Simulation summary

1. single gas-phase pair of neutral Ne and Ru atoms, pair energy minus the sum of the isolated-atom energies, lowest state found: scalar-relativistic PBE0 (remark: not checked against measurements) pair interaction energy at an interatomic distance of 0.2 Å 8280.2 eV, pair interaction energy at an interatomic distance of 0.25 Å 5119.9 eV, pair interaction energy at an interatomic distance of 0.3 Å 3331.9 eV, pair interaction energy at an interatomic distance of 0.35 Å 2279.4 eV, pair interaction energy at an interatomic distance of 0.4 Å 1627.6 eV, pair interaction energy at an interatomic distance of 0.45 Å 1193.6 eV
2. single gas-phase pair of neutral Ti and In atoms, pair energy minus the sum of the isolated-atom energies, lowest state found: scalar-relativistic r2SCAN (remark: not checked against measurements; r2SCAN's free Ti atom has a configuration that isn't the lowest in CCSD(T)) pair interaction energy at an interatomic distance of 1 Å 149.0 eV, pair interaction energy at an interatomic distance of 1.1 Å 100.1 eV, pair interaction energy at an interatomic distance of 1.2 Å 67.36 eV, pair interaction energy at an interatomic distance of 1.3 Å 45.35 eV, pair interaction energy at an interatomic distance of 1.4 Å 30.61 eV, pair interaction energy at an interatomic distance of 1.5 Å 20.74 eV
3. single gas-phase pair of neutral S and Bi atoms, pair energy minus the sum of the isolated-atom energies, lowest state found: scalar-relativistic ωB97M-V (remark: not checked against measurements; lacks spin-orbit coupling, which matters here) pair interaction energy at an interatomic distance of 1 Å 164.9 eV, pair interaction energy at an interatomic distance of 1.1 Å 109.4 eV, pair interaction energy at an interatomic distance of 1.2 Å 73.24 eV, pair interaction energy at an interatomic distance of 1.3 Å 48.65 eV, pair interaction energy at an interatomic distance of 1.4 Å 31.57 eV, pair interaction energy at an interatomic distance of 1.5 Å 19.66 eV
4. single gas-phase pair of neutral As and Zr atoms, pair energy minus the sum of the isolated-atom energies, lowest state found: scalar-relativistic r2SCAN (remark: not checked against measurements) pair interaction energy at an interatomic distance of 0.3 Å 8395.3 eV, pair interaction energy at an interatomic distance of 0.35 Å 5667.0 eV, pair interaction energy at an interatomic distance of 0.4 Å 3918.6 eV, pair interaction energy at an interatomic distance of 0.45 Å 2811.5 eV, pair interaction energy at an interatomic distance of 0.5 Å 2086.2 eV, pair interaction energy at an interatomic distance of 0.6 Å 1116.6 eV
5. single gas-phase pair of neutral Al and Br atoms, pair energy minus the sum of the isolated-atom energies, lowest state found: scalar-relativistic LDA (remark: not checked against measurements) pair interaction energy at an interatomic distance of 1.8 Å -2.549 eV, pair interaction energy at an interatomic distance of 2 Å -4.556 eV
6. single gas-phase pair of neutral Si and I atoms, pair energy minus the sum of the isolated-atom energies, lowest state found: scalar-relativistic PBE0 (remark: not checked against measurements) pair interaction energy at an interatomic distance of 0.6 Å 824.0 eV, pair interaction energy at an interatomic distance of 0.7 Å 502.3 eV, pair interaction energy at an interatomic distance of 0.8 Å 310.3 eV, pair interaction energy at an interatomic distance of 0.9 Å 199.1 eV, pair interaction energy at an interatomic distance of 1 Å 132.9 eV, pair interaction energy at an interatomic distance of 1.1 Å 91.11 eV
7. single gas-phase pair of neutral O and Si atoms, pair energy minus the sum of the isolated-atom energies, lowest state found: scalar-relativistic Hartree-Fock (remark: not checked against measurements) pair interaction energy at an interatomic distance of 0.8 Å 72.33 eV, pair interaction energy at an interatomic distance of 0.9 Å 38.95 eV, pair interaction energy at an interatomic distance of 1 Å 18.40 eV, pair interaction energy at an interatomic distance of 1.1 Å 6.553 eV, pair interaction energy at an interatomic distance of 1.2 Å 0.043 eV, pair interaction energy at an interatomic distance of 1.3 Å -3.244 eV
8. single gas-phase pair of neutral Br and Cd atoms, pair energy minus the sum of the isolated-atom energies, lowest state found: scalar-relativistic MP2 (remark: not checked against measurements) pair interaction energy at an interatomic distance of 1.6 Å 13.15 eV, pair interaction energy at an interatomic distance of 1.8 Å 4.363 eV, pair interaction energy at an interatomic distance of 2 Å 0.487 eV, pair interaction energy at an interatomic distance of 2.2 Å -1.057 eV, pair interaction energy at an interatomic distance of 2.4 Å -1.494 eV
9. single gas-phase pair of neutral Na and Se atoms, pair energy minus the sum of the isolated-atom energies, lowest state found: scalar-relativistic r2SCAN (remark: not checked against measurements) pair interaction energy at an interatomic distance of 0.5 Å 763.1 eV, pair interaction energy at an interatomic distance of 0.6 Å 448.1 eV, pair interaction energy at an interatomic distance of 0.7 Å 264.6 eV, pair interaction energy at an interatomic distance of 0.8 Å 156.5 eV, pair interaction energy at an interatomic distance of 0.9 Å 95.28 eV, pair interaction energy at an interatomic distance of 1 Å 60.18 eV
10. an isolated pair of neutral Xe and Ba atoms, lowest electronic state found, relative to the separate atoms: scalar-relativistic MP2 (remark: not checked against measurements) pair interaction energy at an interatomic distance of 4 Å 0.083 eV, pair interaction energy at an interatomic distance of 4.4 Å 0.023 eV
11. single gas-phase pair of neutral Cd and W atoms, pair energy minus the sum of the isolated-atom energies, lowest state found: scalar-relativistic ωB97M-V (remark: not checked against measurements) pair interaction energy at an interatomic distance of 0.4 Å 7928.9 eV, pair interaction energy at an interatomic distance of 0.45 Å 5470.0 eV, pair interaction energy at an interatomic distance of 0.5 Å 3875.5 eV, pair interaction energy at an interatomic distance of 0.6 Å 2100.7 eV, pair interaction energy at an interatomic distance of 0.7 Å 1203.5 eV, pair interaction energy at an interatomic distance of 0.8 Å 704.6 eV
12. single gas-phase pair of neutral He and Al atoms, pair energy minus the sum of the isolated-atom energies, lowest state found: scalar-relativistic PBE0 (remark: not checked against measurements) pair interaction energy at an interatomic distance of 0.6 Å 66.24 eV, pair interaction energy at an interatomic distance of 0.7 Å 40.77 eV, pair interaction energy at an interatomic distance of 0.8 Å 25.28 eV, pair interaction energy at an interatomic distance of 0.9 Å 15.89 eV, pair interaction energy at an interatomic distance of 1 Å 10.17 eV, pair interaction energy at an interatomic distance of 1.1 Å 6.663 eV